With HSE12s, we obtain for NiAu2Sn4 in C2/m an electronic density of states near the Fermi level (within about 0.2 eV) of 0.320 states/eV per atom.
With GGA-PBEsol, we obtain for WMo3C4 in Pmn21 a θ_D^el of 767.8 K.
With mBEEF, we obtain for CdAlSbSe in R3m (remark: doubtful: it includes the strain energy of another functional's geometry) a ΔH_f of -0.52 eV per atom.
With HSE, we obtain for a neutral Sn-on-Ca antisite defect in CaZn2Sn2 in P4/nmm (simulation box of 30 atoms) an electronic density of states near the Fermi level (within about 0.4 eV) of 0.213 states/eV per atom.